Simulation summary

According to r²SCAN, PtIr₄Nb₅ (P4/mmm) has a (ρλ)_max (worst transport axis) of 10.8 ×10⁻¹⁶ Ω m². At the r²SCAN level, RhZr₂Sc (I4/mmm) shows a (ρλ)_max (worst transport axis) of 19.7 ×10⁻¹⁶ Ω m². According to r²SCAN, In₄Cu₂Sr₃ (C2/m) has a (ρλ)_max (worst transport axis) of 46.7 ×10⁻¹⁶ Ω m². According to r²SCAN, CrCuNaSe₃ (P2₁/m) has a (ρλ)_max (worst transport axis) of 877 ×10⁻¹⁶ Ω m² and a spin polarization of the current of -8 %. According to r²SCAN, Zn₂CuRh (I4/mmm) has a (ρλ)_max (worst transport axis) of 14.3 ×10⁻¹⁶ Ω m². According to r²SCAN, IrSrO₃ (C2/c) has a (ρλ)_max (worst transport axis) of 167 ×10⁻¹⁶ Ω m². At the r²SCAN level, Zn₁₇ScCa (R3m) shows a (ρλ)_max (worst transport axis) of 23.9 ×10⁻¹⁶ Ω m². According to r²SCAN, YbZn11 (I41/amd) has a (ρλ)_max (worst transport axis) of 28.3 ×10⁻¹⁶ Ω m². At the r²SCAN level, MoTiGe (Pmmn) shows a (ρλ)_max (worst transport axis) of 33.5 ×10⁻¹⁶ Ω m². According to r²SCAN, Ca2CuZn3Ge4 (P-4m2) has a (ρλ)_max (worst transport axis) of 55.5 ×10⁻¹⁶ Ω m². According to r²SCAN, Mg3ZnIn12 (P4/mmm) has a (ρλ)_max (worst transport axis) of 12.7 ×10⁻¹⁶ Ω m². According to r²SCAN, In₂CuRh₄Mn (P4/mmm) has a (ρλ)_max (worst transport axis) of 13.9 ×10⁻¹⁶ Ω m². At the r²SCAN level, Sc₂SbSe (Pmmn) shows a (ρλ)_max (worst transport axis) of 30.5 ×10⁻¹⁶ Ω m². According to r²SCAN, La2Pt6BSb (Cm) has a (ρλ)_max (worst transport axis) of 30.0 ×10⁻¹⁶ Ω m². At the r²SCAN level, CaY2Cu9 (R-3m) shows a (ρλ)_max (worst transport axis) of 14.4 ×10⁻¹⁶ Ω m². According to r²SCAN, GaNi₁₂Ge₃ (P4/mmm) has a (ρλ)_max (worst transport axis) of 37.8 ×10⁻¹⁶ Ω m² and a spin polarization of the current of 29 %.